Simulation summary

[HSE06] Si, substitutional Bi atom, charge 0, spin 1/2, about Td symmetry, nucleus: Si with 4 Si at 2.36 Å, 6.67 Å from the atom with the most spin, mean of 4 alike (remark: the cell is far too small for this state; the isotropic part lacks core polarization): ²⁹Si isotropic hyperfine coupling constant = -6.39 MHz, ²⁹Si anisotropic hyperfine parameter b (with A∥ = a + 2b) = -0.08 MHz